First-principles data

trigonal Al1 Cs1 H6 Li1 Rb1 (P3m1, trigonal)
functional: DFT (LDA)
remark: doubtful: it includes the strain energy of another functional's geometry
ΔE_mix vs. P-3m1 Rb2LiAlH6 and P-3m1 Cs2LiAlH6: 3.777 meV/atom

monoclinic Pb3 S3 Te1 Zn1 (Pm, monoclinic)
functional: DFT-HSE06
calculated bandgap: 1.75 eV

orthorhombic Hf1 Ni2 Sc1 (Cmmm, orthorhombic)
functional: DFT-HSE06
N(E) within ~0.4 eV of E_F: 0.578 states/eV per atom

PtCd3 (Pmmm)
functional: DFT-r2SCAN
density: 11.81 g/cc
average nearest-neighbor distance ⟨d_NN⟩: 2.890 Å
lattice constant a: 3.053 Å
cell parameter along the b axis: 4.050 Å
c-axis lattice parameter: 6.053 Å
Cd-site bond length averaged over the 12 nearest neighbours: 2.994 Å